DFT results

When an O atom (bonded to 1 Si at 1.56 Å and 1 Hf at 2.01 Å with an angle of 126°; 0.1 Å into the amorphous HfO2 from the SiO2/HfO2 interface nearest the channel's upper face) in a stack of film of HfO2 on SiO2-covered Si(001) is calculated with HSE06 (remark: one small model of the interface), the intrinsic-atomic-orbital (IAO) charge of O (ground state) is -0.86 e.
When an O atom (bonded to 2 Si at 1.62 to 1.64 Å with an angle of 132°; 3.9 Å from the defect's centre; 1.7 Å into the Si from the interface) at a regular Si-Si bond with added H (charge -1; 0.5 Å into the Si from the interface) in a stack of Si(001)–SiO2 interface model 3 is calculated with HSE06 (remark: one small model of the interface; the passivant doesn't stay bonded at the defect; the named bond stays whole, and another breaks), the intrinsic-atomic-orbital (IAO) charge of O (ground state) is -0.92 e.
We ran HSE06 on an O atom (bonded to 2 Al at 1.70 to 1.73 Å with an angle of 151°; 1.2 Å into the amorphous Al2O3 from the SiO2/Al2O3 interface nearest the channel's upper face) in a stack of Al2O3/SiO2 on Si(001) (remark: one small model of the interface) and found that its intrinsic-atomic-orbital (IAO) charge of O (ground state) is -0.93 e.
When an O atom (bonded to 1 H at 0.97 Å and 2 Hf at 2.06 to 2.17 Å; bonded to the added H; 0.5 Å into the monoclinic HfO2 from the interface) at an O vacancy with added 2 H (charge +4; 0.9 Å into the amorphous SiO2 from the interface) in a stack of interface model of monoclinic HfO2(001) on a-SiO2 is calculated with HSE06 (remark: one small model of the interface; includes a wider rearrangement of the stack; atoms move off their sites; the passivant doesn't stay bonded at the defect; the defect has rebonded away from its first site), the intrinsic-atomic-orbital (IAO) charge of O (ground state) is -0.74 e.
We ran HSE06 on an O atom (bonded to 1 Al at 1.84 Å and 3 Zr at 2.06 to 2.65 Å; 2.4 Å from the defect's centre; 0.6 Å into the amorphous ZrO2 from the interface) at an O vacancy (charge 0; 1.7 Å into the amorphous ZrO2 from the interface) in a stack of amorphous ZrO2/amorphous Al2O3 heterostructure (remark: one small model of the interface) and found that its intrinsic-atomic-orbital (IAO) charge of O (ground state) is -0.83 e.
We ran HSE06 on an O atom (bonded to 1 H at 0.98 Å, 1 Al at 1.94 Å and 1 Ga at 1.94 Å; bonded to the added H; 0.9 Å into the amorphous InGaZnO4 from the interface) at a Ga vacancy with added 2 H (charge -1; 2.0 Å into the amorphous InGaZnO4 from the interface) in a stack of amorphous Al2O3 on amorphous InGaZnO4 (remark: one small model of the interface; includes a wider rearrangement of the stack; a lower structure may be missing) and found that its intrinsic-atomic-orbital (IAO) charge of O (ground state) is -0.78 e.
When an O atom (bonded to 3 Al at 1.78 to 1.85 Å; 2.5 Å from the defect's centre; 0.7 Å into the amorphous Al2O3 from the interface) at interstitial H (charge -1; 0.3 Å into the amorphous SiO2 from the interface) in a stack of amorphous Al2O3 on amorphous SiO2 is calculated with HSE06 (remark: one small model of the interface; includes a wider rearrangement of the stack; atoms move off their sites), the intrinsic-atomic-orbital (IAO) charge of O (ground state) is -0.91 e.